DFT results

bare W(110) vs. a-SiO2 (4.1 OH/nm²), initial uptake of trimethylaluminium after the inhibitor (dimethylamino)trimethylsilane (100 Pa; a full layer wherever it stays), precursor at 10 Pa | transition-state theory on r2SCAN+rVV10 (no better than guessing on published processes) (remark: this method missed its lab check on sticking probabilities; first steps on ideal surfaces, not a film's selectivity; one patch of a glass that a learned potential made; the slab has a lower form; this approach missed its lab check on selectivity; uptake on SiO2 is rough; uptake on W(110) is rough) | log10(R_W(110)/R_SiO2) for uptake at 150 °C 12.9